Calculated properties

Zn2Cd2S3Se (space group Amm2, #38), neutral Se_S defect (site 1 of 2), pure-element reservoirs, 32-atom supercell
functional: GGA-PBEsol
ΔEf: 0.26 eV

Te3As4 (space group C2/m, #12), neutral Va_As defect (site 3 of 4), supercell size: 42 atoms, chemical potential limit: As-rich
functional: rev-vdW-DF2
ΔEf: 1.62 eV

SrPd12 intermetallic (space group Immm, #71), neutral N_i defect, supercell size: 26 atoms, chemical potential limit: Pd-rich
functional: r²SCAN
ΔEf: 0.90 eV

V6RuPd (space group Pm-3), neutral V-on-Ru antisite, 32-atom cell, from the pure elements
functional: GGA-PBEsol
ΔEf: 0.95 eV

Y2Se3 (yttrium selenide) (space group C2/m, #12), neutral Va_Y defect (site 1 of 3), supercell size: 30 atoms, chemical potential limit: Se-rich
functional: GGA-PBEsol
ΔEf: 3.42 eV

TaRu3IrCo3 intermetallic (space group P-4m2, #115), neutral Ta_Co defect (next to 2 Co, 2 Ir, 6 Ru and 2 Ta), pure-element reservoirs, 32-atom supercell
functional: HSE
remark: doubtful: it includes the strain energy of another functional's geometry
ΔEf: -1.85 eV

HgCd7S6Te2 (space group P3m1, #156), neutral Va_Te defect (site 2 of 2), pure-element reservoirs, 48-atom supercell
functional: vdW-DF-cx
remark: doubtful: it includes the strain energy of another functional's geometry
ΔEf: 1.22 eV

Rb2KNiF6 (space group Fm-3m), neutral Rb-on-K antisite, 40-atom cell, from the pure elements
functional: r²SCAN
ΔEf: -0.09 eV